| Compound | Symmetry | Theory | Remark | Energy of formation [eV/atom] |
|---|---|---|---|---|
| CsInC₂S₆ | R3̄ | LDA | doubtful: it includes the strain energy of another functional's geometry | -0.22 |
| ordered In₀.₂₅Al₀.₇₅P₀.₇₅Sb₀.₂₅ | R3m | r²SCAN+D4+SOC | - | -0.46 |
| Al4P3As | P3m1 | GGA-PBEsol | - | -0.53 |
| LaPt3Ga4 | P4/mmm | GGA-PBEsol | - | -0.80 |